Simulation summary

compound, symmetry, case, theory, result
WSSe, -, "2D slab, biaxially strained in plane by +1%", Stillinger-Weber (force field), strain energy 2.762 meV/atom; mean in-plane stress (σxx + σyy)/2 (negative in compression) 1.454 N/m
rutile TiO2, P42/mnm, -3% biaxial strain in the (100) plane, rigid-ion Morse (force field), strain energy 25.77 meV/atom; avg. in-plane stress (+ = tension) -13.55 GPa